Calculated properties

| crystal | space group | system | functional | result |
|---|---|---|---|---|
| Pd4NiPt | P1 | - | EV93 | density of states within about 0.4 eV of the Fermi level 1.491 states/eV per atom; spin polarisation near the Fermi level -41.70 %; largest spin moment on one atom 1.006 μB |
| TaWMoSi6 | I4mm | neutral tantalum on the tungsten site (Ta_{W}), cell size N_atoms = 36 | r2SCAN-L | density of states within about 0.4 eV of the Fermi level 0.219 states/eV per atom |